First-principles data

With MACE-MPA-0 (machine-learned potential), we obtain for ZnSrGe2O6 [#148] a volume of 13.7 Å³ per atom.

With DFT (PBEsol), we obtain for CuAl3W10Ti2 [#42] (ε_biax = +4.5% in the (001) plane) a volume of 16.1 Å³ per atom.